{"compound": "Hf2Pt3Pd", "space_group": "P4mm", "method": "r2SCAN meta-GGA", "unit cell dimension a [Å]": 3.434, "c-axis lattice parameter [Å]": 8.694, "volumetric mass density [g cm⁻³]": 16.98, "mean nearest-neighbour (NN) spacing [Å]": 2.781, "minimum distance between any two atoms [Å]": 2.767}
{"compound": "Cd4S3Se", "space_group": "Cm", "method": "HSE06 hybrid DFT", "unit cell dimension a [Å]": 7.291, "lattice parameter b [Å]": 4.208, "c-axis lattice parameter [Å]": 13.97, "volumetric mass density [g cm⁻³]": 4.915, "mean nearest-neighbour (NN) spacing [Å]": 2.562, "average distance d_avg from Se to the 4 nearest atoms [Å]": 2.633}
{"compound": "Rh3In", "space_group": "I4/mmm", "system": "Zn_In center, 1 in every 8 substituted", "method": "r2SCAN meta-GGA", "unit cell dimension a [Å]": 3.940, "c-axis lattice parameter [Å]": 7.672, "⟨d⟩ from the doped site to its 12 NNs [Å]": 2.709, "change in cell volume per atom [%]": -1.178}
{"compound": "B8 MgTe", "system": "Ru_Mg center, 1 in every 24 substituted", "method": "r2SCAN meta-GGA", "unit cell dimension a [Å]": 4.201, "c-axis lattice parameter [Å]": 6.800, "⟨d⟩ from the doped site to its 6 NNs [Å]": 2.801, "change in cell volume per atom [%]": -1.266}
{"compound": "BaPdZnSb2", "space_group": "Cmme", "system": "P_Sb center (4-fold site), 1 in every 12 substituted", "method": "r2SCAN meta-GGA", "unit cell dimension a [Å]": 6.762, "lattice parameter b [Å]": 6.772, "c-axis lattice parameter [Å]": 10.88, "⟨d⟩ from the doped site to its 4 NNs [Å]": 2.507, "change in cell volume per atom [%]": -1.565}
{"compound": "K2HF", "space_group": "R-3m", "method": "HSE06 hybrid DFT", "unit cell dimension a [Å]": 3.887, "c-axis lattice parameter [Å]": 19.09, "volumetric mass density [g cm⁻³]": 1.959, "mean nearest-neighbour (NN) spacing [Å]": 2.732, "minimum distance between any two atoms [Å]": 2.712}
{"compound": "Rb2HgC4N4", "space_group": "I4_1/amd", "method": "HSE06 hybrid DFT", "unit cell dimension a [Å]": 13.32}
{"compound": "Y4Zn3Sn", "space_group": "R-3m", "system": "Zr_Y center (next to 1 Sn, 6 Y and 7 Zn), 1 in every 16 substituted", "method": "DFT (PBEsol)", "unit cell dimension a [Å]": 5.017, "c-axis lattice parameter [Å]": 24.80, "⟨d⟩ from the doped site to its 14 NNs [Å]": 3.203, "change in cell volume per atom [%]": -1.229}